Computed values

According to PBE, CrSiMo2N4 [P-6m2] (1 + 1 superlattice) (remark: doubtful: it includes the strain energy of another functional's geometry) has a formation energy from the elements of -0.2 eV/atom.
At the SCAN level, MgCu2Si [P63/mmc] shows a density of states N(E) averaged over approximately EF ± 0.4 eV of 0.182 states/eV per atom.
According to r²SCAN+D3(BJ), a sheet of gallium antimonide (GaSb) (parallel-stacked bilayer, Sb on top of Sb) has a unit-cell parameter a of 3.483 angstrom, a mean nearest-neighbor separation of 2.750 angstrom, a vertical height h between the lowest and highest atoms of 15.27 angstrom and a center-to-center interlayer distance of 9.547 angstrom.
At the RPBE level, α-nickel(II) sulfide [P63/mmc, no. 194] shows a density of states N(E) averaged over approximately EF ± 0.4 eV of 0.807 states/eV per atom.